rock salt indium phosphide (space group Fm3̄m) by DFT (r2SCAN) -> N(E) within ~0.2 eV of EF 0.510 states/eV per atom, mean Fermi velocity ⟨vF⟩ 6.904 10⁵ m/s, modulus of rigidity (Hill average) 41.12 GPa, Young's modulus (Voigt–Reuss–Hill average) 106.2 GPa, C11 158.2 GPa, C12 47.89 GPa; vs observed: InP (F-43m): shear modulus 34 GPa; InP (zincblende, F-43m): Young's modulus 93.8 GPa (isotropic polycrystal average)
CdSiAs₂ (cadmium silicon arsenide) (space group I4̄2d), in the ZnSiAs₂ lattice by DFT-PBE (remark: doubtful) -> total (electronic + ionic) dielectric constant 14.5
ordered GaP₀.₈As₀.₂ (space group I4̄m2) by PBE+D3 -> theoretical smallest direct gap 1.251 eV; vs observed: GaP0.8As0.2 (alloy, F-43m): smallest direct gap 2.44 eV (polycrystal, 1e+17 carriers per cm³, 300 K, electroreflectance)
W₅Mo₂N₇ (space group P6̄m2) by DFT (r2SCAN) -> mean atomic volume 10.2 Å³ per atom
B2 ZnAu (space group Pm3̄m) by PET-MAD-S 1.6 (machine-learned potential) -> formation energy -0.22 eV atom⁻¹; vs observed: formation enthalpy -46.1 kJ/mol (298 K)
ordered In₀.₅Ga₀.₅Se, freestanding sheet, +1.5% equibiaxial in-plane strain by rev-vdW-DF2 (remark: doubtful) -> ionization energy 6.08 eV
KLaCrO4 (space group Cmmm), Amm2 order with 67% unlike pairs by CHGNet 0.3.0 (machine-learned potential) -> mean atomic volume 13.8 Å³ per atom
VBr₂ (vanadium(II) bromide) (space group P3̄m1) by r2SCANh (remark: not the ground state) -> total magnetic moment per atom 1.00 μB/atom
Ta₂NbPN₂ (space group Pm) by DFT-PBEsol -> cell parameter a 5.511 Å, cell parameter along the b axis 2.971 Å, cell length c 5.536 Å, D_calc 10.84 g/cc, mean NN distance 2.139 Å, interaxial angle β in the conventional cell 119.7 °
TbNi₂Sn₂ (space group P4/nmm) by DFT-PBE -> cell parameter a 4.374 Å, cell length c 10.18 Å
Sn3SiO8 (space group P2/m), at 10 GPa by DFT (r2SCAN) -> first-shell Si bond distance (max.) 1.902 Å, dilatation ΔV/V -3.923 %
wurtzite ZnO (space group P63mc), -1.5% uniaxial strain along [11-20] by DFT-PBEsol -> energy difference ΔE with respect to the unstrained lattice 0.928 meV atom⁻¹, longitudinal stress in uniaxial tension (+) or compression (−) -1.736 GPa